Crystal & Space group & Case & Functional & Density of states within about 0.2 eV of the Fermi energy [states/eV per atom] & Drude ħω_p (rms average over x, y and z) [eV] & in-plane Drude plasma frequency [eV] & Drude plasma energy ħω_p along the c axis [eV] & Direction-averaged resistivity scaling figure of merit (ρ$_{0λ}$) [10⁻¹⁶ Ω m²] & (ρλ)_ab [10⁻¹⁶ Ω m²] \\
\hline
SrZnAg & P-6m2 & same cell size and shape as SrAuAg & r2SCAN meta-GGA & 0.615 & 5.366 & 5.838 & 4.268 & 14.64 & 12.56 \\